Ca$_2$Ag$_2$Sn$_2$Te$_5$ in P-3m1, #164, gap: HSE06, wavelength: 589, thickness: 500 / r²SCAN+rVV10 / calculated E$_P$ at the smallest direct gap 0.71 eV
InGaSe2 in P63mc / r²SCAN+rVV10 / calculated E$_P$ at the smallest direct gap 2.48 eV
Cs$_2$Ge$_2$S$_5$ in C2/c, #15 / r²SCAN+rVV10 / calculated E$_P$ at the smallest direct gap 0.00 eV
LiIn2PS2 in P-4m2 / r²SCAN+rVV10 / calculated E$_P$ at the smallest direct gap 4.01 eV / calculated absorption onset offset E$_{onset}$ − E$_g$ 0.09 eV
K2ZnTe2 in Ibam / r²SCAN+rVV10 / calculated E$_P$ at the smallest direct gap 0.08 eV
Rb2ZrTe2Se in Cmc21, gap: HSE06, wavelength: 589, thickness: 500 / r²SCAN+rVV10 / calculated E$_P$ at the smallest direct gap 0.02 eV
SrSnS3 in Pnma / DFT-r2SCAN / calculated E$_P$ at the smallest direct gap 0.03 eV
Hg6(PF6)Te4F3 in R3 / DFT-r2SCAN / calculated E$_P$ at the smallest direct gap 0.03 eV